Simulation summary

Task: estimate the r2SCAN result for Na2Mg2IO6 (C2/m).
Answer: shortest I–O bond length 2.01 Å, shortest Mg–O bond length 2.09 Å and shortest Na–O bond length 2.41 Å

Q: What does r2SCAN give for Sc2HfPd3Ge3 (Amm2)?
A: The shortest Pd–Ge bond length is 2.56 Å, the shortest Hf–Ge bond length is 2.78 Å and the shortest Sc–Ge bond length is 2.81 Å.

Task: estimate the r2SCAN result for CrIr2Zn (P4/mmm).
Answer: shortest Cr–Ir bond length 2.62 Å and shortest Ir–Zn bond length 2.67 Å

Q: What does r2SCAN give for Ba2RhIn (Amm2)?
A: The shortest Rh–In bond length is 2.68 Å, the shortest Ba–Rh bond length is 3.20 Å and the shortest Ba–In bond length is 3.47 Å.

Task: estimate the r2SCAN+rVV10 result for Na3Tl3CdCl8 (R-3m).
Answer: shortest Cd–Cl bond length 2.65 Å, shortest Na–Cl bond length 2.78 Å and shortest Tl–Cl bond length 3.17 Å

Task: estimate the r2SCAN+rVV10 result for BaMg2Sb2 (Pnma).
Answer: shortest Mg–Sb bond length 2.79 Å and shortest Ba–Sb bond length 3.57 Å

Q: What does r2SCAN give for SrNiPu2N4 (Cmcm)?
A: The shortest Ni–N bond length is 1.91 Å, the shortest Pu–N bond length is 2.26 Å and the shortest Sr–N bond length is 2.68 Å.

Q: What does r2SCAN give for Na3LiSn2O6 (C2/m)?
A: The shortest Sn–O bond length is 2.09 Å, the shortest Li–O bond length is 2.22 Å and the shortest Na–O bond length is 2.31 Å.